Compound & System & Theory & Remark & Core-level N 1s binding-energy shift (relative to N bonded to 2 C and Hf in gaseous Hf(NMe2)4) [eV] \\
\hline
aminated (001)-oriented monoclinic HfO$_2$ with surface densities of 3.8 nm⁻² for bridging NH$_2$ and 3.8 nm⁻² for bridging OH & N atom (bonded to 2 C and Hf, and to Hf of the surface) of intact adsorbed Hf(NMe2)4, coverage 0.95 per nm² & HSE06 ΔSCF on r²SCAN+rVV10 geometries & not checked against measurements; the surface is metastable, as it has a lower form; at best metastable, as a reacted form is lower & -1.11 \\